{"compound": "O-vacancy defect near the interface of an amorphous Y2O3 film on amorphous SiO2", "system": "within a-Y2O3, 4.3 Å beyond interface 1, first shell of 3 Y", "method": "r2SCAN meta-GGA", "remark": "one site in one model; shallow levels aren't counted; a lower structure may be missing", "stable charge state at the VBM of amorphous Y2O3 [e]": 2, "equilibrium defect charge in the n-type limit, EF = EC of amorphous Y2O3 [e]": 0.00}